Simulation summary

* perovskite BaTiO$_{3}$:Pb (6 Pb_Ba per 8 f.u.), a single unstressed quasi-random cell: PBEsol (remark: not checked against measurements) energy relative to 0.25 perovskite BaTiO3 + 0.75 perovskite PbTiO3 12.5 meV per formula unit